Calculated properties

compound & symmetry & case & method & remark & surface energy [J/m^2] \\
\hline
Ti2InAl & No. 123 & (110) facet, 6.1 Å film & WC & doubtful: it includes the strain energy of another functional's geometry & 1.64 \\
MgSiO3 post-perovskite & No. 63 & (110) facet, 5.2 Å film & HSE06 & - & 0.93 \\
Ti5MoMn6 & No. 71 & (001) facet, 18.7 Å film & PBEsol & - & 2.88 \\
CsO3Br & No. 160 & (11-20) facet, 16.1 Å film & MS1 & doubtful: it includes the strain energy of another functional's geometry & 0.15 \\
HfFeGe & P4/nmm & (001) surface, 12.4 Å film & r²SCAN-L & doubtful: it includes the strain energy of another functional's geometry & 1.13 \\
RhPtCu4 & No. 123 & (110) facet, 3.8 Å film & r2SCAN & - & 1.98 \\
Fe3Co4Ge2 & P-3m1 & (0001) surface, 22.1 Å film & PBEsol & - & 2.54 \\
AcZnAsO & No. 129 & (100) facet, 4.1 Å film & MACE-MPA-0 (machine-learned potential) & - & 0.72 \\
CrWCN & No. 156 & (11-20) facet, 4.2 Å film & optB86b-vdW & doubtful: it includes the strain energy of another functional's geometry & 3.58 \\
Ti3ZnN & No. 194 & (10-10) facet, 19.6 Å film & PET-OMAD-S (machine-learned potential) & - & 1.73 \\
Au2InSn & No. 160 & (11-20) facet, 7.9 Å film & PET-OMat-S (machine-learned potential) & - & 0.47 \\
CoPtNi3 & No. 107 & (110) facet, 3.6 Å film & HSE06 & doubtful: it includes the strain energy of another functional's geometry & 1.69 \\
Rh2AgGa2 & No. 127 & (100) facet, 7.1 Å film & HSE06 & doubtful: it includes the strain energy of another functional's geometry & 1.75 \\
CoNiAs & No. 216 & (110) facet, 3.8 Å film & r²SCAN+rVV10 & - & 1.72 \\
CaPtGe & No. 44 & (100) facet, 10.8 Å film & LDA & doubtful: it includes the strain energy of another functional's geometry & 1.28 \\
FePd6Zn5 & No. 12 & (100) facet, 13.0 Å film & HSE06 & doubtful: it includes the strain energy of another functional's geometry & 1.24 \\
ScZr4In5 & No. 123 & (101) facet, 9.3 Å film & PBEsol & - & 1.61 \\
Y5PdTe4 & No. 87 & (110) facet, 13.4 Å film & PET-MAD-S 1.6 (machine-learned potential) & - & 0.51 \\
YNbIr2Sb2 & No. 31 & (010) facet, 9.0 Å film & r2SCAN & - & 1.39 \\
Ta6W5Mo & No. 71 & (010) facet, 13.6 Å film & HSE06 & doubtful: it includes the strain energy of another functional's geometry & 3.16 \\
CsAcSSe & No. 160 & (11-20) facet, 6.7 Å film & MACE-MPA-0 (machine-learned potential) & - & 0.55 \\
HgGeSe & P21/m & (010) surface, 4.0 Å film & r2SCAN & - & 0.19 \\
wurtzite CdTe & P63mc & (10-10) surface, 7.9 Å film & r²SCAN+rVV10 & doubtful: it includes the strain energy of another functional's geometry & 0.32 \\
W2IrRh & No. 139 & (100) facet, 7.7 Å film & r²SCAN+D3(BJ) & - & 4.05 \\